First-principles data

PET-OMAD-S (machine-learned potential) run on trigonal strontium phosphide (Sr3P2) [P-3m1, trigonal] finished: lowest ω_opt(Γ) (< 0 if imaginary) = 105.4 cm-1
HSE06 run on hexagonal Zr4ZnInN2 [P-6m2, hexagonal] finished: D(E) averaged from about 0.2 eV below to about 0.2 eV above EF = 0.301 states/eV per atom